Computed values

Q: What does r2SCAN give for an O atom (bonded to 2 Ga and 1 Zn at 1.87 to 1.93 Å) in low-density amorphous InGaZnO$_4$ (5.53 g/cm³) (melt-quench model no. 7, without defects) (remark: such values missed their lab check; a learned potential made the glass)?
A: The ¹⁷O NMR quadrupolar coupling parameter C_Q is 4.84 MHz and the asymmetry η$_Q$ of the quadrupole coupling tensor is 0.89.

Task: estimate the r²SCAN ΔSCF on r²SCAN+rVV10 geometries result for a surface O atom (bonded to H and Si, and to Al of the adsorbate; donating an H bond to O; 0.1 Å above the adsorbate-free surface's top heavy atom) beside intact adsorbed AlEt3 on SiO$_2$(0001) (α-quartz, 9.7 geminal silanols/nm²) (surface concentration Γ = 0.70 nm⁻²) (remark: its lab check passed, but had no case like this).
Answer: binding energy E$_b$ of the oxygen 1s level with respect to the vacuum level of the surface without adsorbates (calibrated to one measured line) 539.03 eV, O 1s binding energy shift relative to the substrate peak 1.02 eV, initial-state contribution to the O 1s core-level shift relative to the substrate peak 0.89 eV and core-hole screening contribution to the O 1s BE shift relative to the substrate signal 0.13 eV

Q: What does r²SCAN+rVV10 give for the reaction O-H* + HfCpCl3 → O-HfCl3* + CpH (HfCpCl3 = trichloro(cyclopentadienyl)hafnium) on β-Si$_3$N$_4$(0001) with 6.0 × 10¹⁴ cm⁻² OH and 6.0 × 10¹⁴ cm⁻² NH (surface cell area 1.50 nm²) (remark: the slab has a lower form)?
A: The r(Hf–O) for the bond formed, product structure is 1.89 Å.

Task: estimate the optB88-vdW//rev-vdW-DF2 result for MoO((CH$_3$)$_3$CN)* decomposition to MoO* and (CH$_3$)$_3$CN* over Mo(110) (remark: the same calculation in rev-vdW-DF2 missed its lab check; a ligand is bound by another atom than usual; no saddle, and the path may rise further).
Answer: maximum energy along the proposed reaction path, relative to the adsorbed reactant 0.36 eV